{"formula": "Ta6Co7", "sg": "R-3m", "xc": "DFT-r2SCAN", "E_form [eV atom⁻¹]": -0.14}